crystal, space group, case, method, remark, result, experimental value
ordered Cd0.5Zn0.5S, "P3m1, trigonal", uniaxial strain ∥ [1-100]: +1.5%, PBE, -, "hole mass (harmonic mean over directions) 0.406 m_e; energy relative to the unstrained cell 0.839 meV/atom; uniaxial stress, positive in tension 0.905 GPa", -
α-mercuric sulfide, -, "(0001) in-plane biaxial strain of -3%, no out-of-plane cell relaxation", PBE+D3(BJ), -, "hole mass (harmonic mean over directions) 1.344 m_e; energy relative to the unstrained cell 7.978 meV/atom; mean in-plane stress, positive in tension -1.923 GPa", -
Ge3SSe3Sn, "Pm, monoclinic", uniaxial strain ∥ [001]: -1.5%, LDA, -, "hole mass (harmonic mean over directions) 0.315 m_e; energy relative to the unstrained cell 1.038 meV/atom; uniaxial stress, positive in tension -1.012 GPa", -
24R-SiC, R3m, +3% biaxial strain in the (0001) plane, mBJ, -, hole mass (harmonic mean over directions) 0.532 m_e, unstrained SiC (phase not stated): hole mass 1 m_e (mean value)
ordered W0.25Mo0.75S2, "Pmm2, orthorhombic", "(010) in-plane biaxial strain of +2%, no out-of-plane cell relaxation", PBE+D3(BJ), -, "hole mass (harmonic mean over directions) 0.631 m_e; energy relative to the unstrained cell 11.46 meV/atom; mean in-plane stress, positive in tension 5.359 GPa", -
GeSi3O8, C2, -, PBEsol, -, hole mass (harmonic mean over directions) 2.342 m_e, -
HfTiSnSiO8, I-4m2, at 12 GPa, PBEsol, -, hole mass (harmonic mean over directions) 1.383 m_e, -
Föppl-structure lithium peroxide, -, -0.75% (0001) biaxial strain, r²SCAN, doubtful, hole mass (harmonic mean over directions) 3.139 m_e, -
Cs3Nb2O9Ta, "P4mm, tetragonal", -, PBEsol, -, hole mass (harmonic mean over directions) 1.596 m_e, -
O6SnSr2Zr, "I4/m, tetragonal", +1% (110) biaxial strain, PBEsol, doubtful, hole mass (harmonic mean over directions) 2.181 m_e, -
NbO5Ta, "Pmn2_1, orthorhombic", -, PBEsol, -, hole mass (harmonic mean over directions) 2.234 m_e, -
PtS4Ti, "P2/m, monoclinic", -, revTPSS, doubtful: the gap is so narrow that the bands may be inverted, hole mass (harmonic mean over directions) 0.413 m_e, -